{"formula": "LiMg₃Ga₃", "sg": "Cmcm", "xc": "G0W0 from r2SCAN", "lifetime of electrons at 2 eV by G0W0 [fs]": 8.0, "inelastic mean free path of electrons at 2 eV by G0W0 [nm]": 6.0, "inelastic mean free path of electrons at 5 eV by G0W0 [nm]": 1.7, "lifetime of holes at 2 eV by G0W0 [fs]": 5.5, "inelastic mean free path of holes at 2 eV by G0W0 [nm]": 3.6}
{"formula": "CsCl-type ZrRu", "xc": "G0W0 from r2SCAN", "lifetime of electrons at 2 eV by G0W0 [fs]": 9.1, "inelastic mean free path of electrons at 2 eV by G0W0 [nm]": 4.1, "inelastic mean free path of electrons at 5 eV by G0W0 [nm]": 0.9, "lifetime of holes at 2 eV by G0W0 [fs]": 23.1, "inelastic mean free path of holes at 2 eV by G0W0 [nm]": 9.9}
{"formula": "Pd5InAl2", "sg": "I4/mmm", "xc": "G0W0 from r2SCAN", "lifetime of electrons at 2 eV by G0W0 [fs]": 10.4, "inelastic mean free path of electrons at 2 eV by G0W0 [nm]": 10.5, "inelastic mean free path of electrons at 5 eV by G0W0 [nm]": 2.6, "lifetime of holes at 2 eV by G0W0 [fs]": 9.1, "inelastic mean free path of holes at 2 eV by G0W0 [nm]": 2.0}
{"formula": "Ge₂Se₃", "sg": "R-3m", "xc": "G0W0 from r2SCAN", "lifetime of electrons at 2 eV by G0W0 [fs]": 16.3, "inelastic mean free path of electrons at 2 eV by G0W0 [nm]": 7.2, "inelastic mean free path of electrons at 5 eV by G0W0 [nm]": 1.3, "lifetime of holes at 2 eV by G0W0 [fs]": 6.6, "inelastic mean free path of holes at 2 eV by G0W0 [nm]": 3.1}
{"formula": "Au₃Tl₂Te₂", "sg": "I2₁3", "xc": "G0W0 from r2SCAN", "lifetime of electrons at 2 eV by G0W0 [fs]": 6.1, "inelastic mean free path of electrons at 2 eV by G0W0 [nm]": 2.2, "inelastic mean free path of electrons at 5 eV by G0W0 [nm]": 1.21, "lifetime of holes at 2 eV by G0W0 [fs]": 21.2, "inelastic mean free path of holes at 2 eV by G0W0 [nm]": 5.8}
{"formula": "Pd₄S", "sg": "P-42₁c", "xc": "G0W0 from r2SCAN", "lifetime of electrons at 2 eV by G0W0 [fs]": 7.6, "inelastic mean free path of electrons at 2 eV by G0W0 [nm]": 3.4, "inelastic mean free path of electrons at 5 eV by G0W0 [nm]": 1.29, "lifetime of holes at 2 eV by G0W0 [fs]": 2.3, "inelastic mean free path of holes at 2 eV by G0W0 [nm]": 0.3}
{"formula": "Pd₅Te", "sg": "C2/m", "case": "start: r²SCAN", "xc": "G0W0 from r2SCAN", "lifetime of electrons at 2 eV by G0W0 [fs]": 7.7, "inelastic mean free path of electrons at 2 eV by G0W0 [nm]": 5.4, "lifetime of holes at 2 eV by G0W0 [fs]": 2.4, "inelastic mean free path of holes at 2 eV by G0W0 [nm]": 0.4, "inelastic mean free path of electrons at 5 eV by G0W0 [nm]": 1.5}
{"formula": "Sc₂IrCd", "sg": "P4/mmm", "xc": "G0W0 from r2SCAN", "lifetime of electrons at 2 eV by G0W0 [fs]": 4.5, "inelastic mean free path of electrons at 2 eV by G0W0 [nm]": 0.9, "inelastic mean free path of electrons at 5 eV by G0W0 [nm]": 0.4, "lifetime of holes at 2 eV by G0W0 [fs]": 7.4, "inelastic mean free path of holes at 2 eV by G0W0 [nm]": 4.0}
{"formula": "Ni₄AlGe₃", "sg": "R3", "case": "start: r²SCAN", "xc": "G0W0 from r2SCAN", "lifetime of electrons at 2 eV by G0W0 [fs]": 8.2, "inelastic mean free path of electrons at 2 eV by G0W0 [nm]": 5.5, "lifetime of holes at 2 eV by G0W0 [fs]": 8.4, "inelastic mean free path of holes at 2 eV by G0W0 [nm]": 0.71, "inelastic mean free path of electrons at 5 eV by G0W0 [nm]": 2.2}
{"formula": "HgSn2As2", "sg": "R-3m", "xc": "G0W0 from r2SCAN", "lifetime of electrons at 2 eV by G0W0 [fs]": 11.3, "inelastic mean free path of electrons at 2 eV by G0W0 [nm]": 9.2, "inelastic mean free path of electrons at 5 eV by G0W0 [nm]": 2.11, "lifetime of holes at 2 eV by G0W0 [fs]": 5.1, "inelastic mean free path of holes at 2 eV by G0W0 [nm]": 4.4}
{"formula": "Ba₄AlSi₃", "sg": "Pmm2", "xc": "G0W0 from r2SCAN", "lifetime of electrons at 2 eV by G0W0 [fs]": 3.4, "inelastic mean free path of electrons at 2 eV by G0W0 [nm]": 1.6, "inelastic mean free path of electrons at 5 eV by G0W0 [nm]": 0.6, "lifetime of holes at 2 eV by G0W0 [fs]": 3.1, "inelastic mean free path of holes at 2 eV by G0W0 [nm]": 0.77}
{"formula": "Y₅SbTe₄", "sg": "I4/mmm", "xc": "G0W0 from r2SCAN", "lifetime of electrons at 2 eV by G0W0 [fs]": 3.9, "inelastic mean free path of electrons at 2 eV by G0W0 [nm]": 1.4, "inelastic mean free path of electrons at 5 eV by G0W0 [nm]": 0.6, "lifetime of holes at 2 eV by G0W0 [fs]": 11.3, "inelastic mean free path of holes at 2 eV by G0W0 [nm]": 5.7}
{"formula": "Mo2GaC MAX phase", "sg": "P63/mmc", "xc": "G0W0 from r2SCAN", "lifetime of electrons at 2 eV by G0W0 [fs]": 3.8, "inelastic mean free path of electrons at 2 eV by G0W0 [nm]": 1.65, "inelastic mean free path of electrons at 5 eV by G0W0 [nm]": 0.8, "lifetime of holes at 2 eV by G0W0 [fs]": 6.2, "inelastic mean free path of holes at 2 eV by G0W0 [nm]": 1.9}
{"formula": "Zr₄BN₃", "sg": "Pm-3m", "xc": "G0W0 from r2SCAN", "lifetime of electrons at 2 eV by G0W0 [fs]": 8.9, "inelastic mean free path of electrons at 2 eV by G0W0 [nm]": 5.4, "inelastic mean free path of electrons at 5 eV by G0W0 [nm]": 1.1, "lifetime of holes at 2 eV by G0W0 [fs]": 15.4, "inelastic mean free path of holes at 2 eV by G0W0 [nm]": 6.9}
{"formula": "MgAl", "sg": "P4/mmm", "xc": "G0W0 from r2SCAN", "lifetime of electrons at 2 eV by G0W0 [fs]": 9.8, "inelastic mean free path of electrons at 2 eV by G0W0 [nm]": 13.8, "inelastic mean free path of electrons at 5 eV by G0W0 [nm]": 3.2, "lifetime of holes at 2 eV by G0W0 [fs]": 7.7, "inelastic mean free path of holes at 2 eV by G0W0 [nm]": 9.3}
{"formula": "AuAl", "sg": "P2₁/m", "case": "start: r²SCAN", "xc": "G0W0 from r2SCAN", "lifetime of electrons at 2 eV by G0W0 [fs]": 20.5, "inelastic mean free path of electrons at 2 eV by G0W0 [nm]": 20.1, "lifetime of holes at 2 eV by G0W0 [fs]": 13.6, "inelastic mean free path of holes at 2 eV by G0W0 [nm]": 13.6, "inelastic mean free path of electrons at 5 eV by G0W0 [nm]": 3.7}